First-principles data

formula	space group	theory	result
ordered TlI0.75Br0.25	Pm-3m	HSE06+D3	calculated direct band gap 2.05 eV; calculated density 6.72 g/cm^3; energy relative to competing phases 30 meV atom⁻¹
HfOBr2	Immm	HSE06 hybrid DFT	calculated direct band gap 3.55 eV
BeSiN2	Pmc21	HSE06 hybrid DFT	calculated direct band gap 6.98 eV
KAg2VO4	I-42m	HSE06 hybrid DFT	calculated direct band gap 2.65 eV
La3InO6	Cmc21	HSE06 hybrid DFT	calculated direct band gap 4.41 eV
Ba3MgTa2O9	P-3m1	HSE06 hybrid DFT	calculated direct band gap 5.06 eV
NaGaTe2	I4/mcm	HSE06 hybrid DFT	calculated direct band gap 1.04 eV
TlY2GaS4	R-3m	HSE06 hybrid DFT	calculated direct band gap 2.78 eV; calculated density 4.79 g/cm^3